crystal, symmetry, system, method, remark, result
CuPt-ordered InAlP2, R3m, "(11-20) surface, 6.0 Å film", PBEsol, -, surface formation energy 0.84 J/m^2
In2SeS, P3m1, "isolated sheet, 3L", HSE06@PBE, doubtful, VBM depth below vacuum 6.19 eV
ScTaO4, Pc, -, LDA, -, volume per atom 10.4 Å³ per atom
VW2, Fmmm, -, PET-OMAD-S (machine-learned potential), -, ΔH_f -0.05 eV atom⁻¹
AuAg3Cu8Sn4, Cm, "Cd substituting for Ag (next to 1 Ag, 7 Cu and 4 Sn), 1 in 6", PBE, -, average DOS within approximately ±0.4 eV of the Fermi level 0.296 states/eV per atom
SnGeO4(010), Cmmm, 16.4 Å thin film, HSE06@PBE, -, CBM depth below vacuum 6.22 eV
GeSiN2O(001), P2_1, 14.4 Å thin film, PBEsol, -, computed minimum direct band gap 3.019 eV
Mg4TeSe3(11-20), R3m, 10.8 Å thin film, PBE, -, computed minimum direct band gap 2.162 eV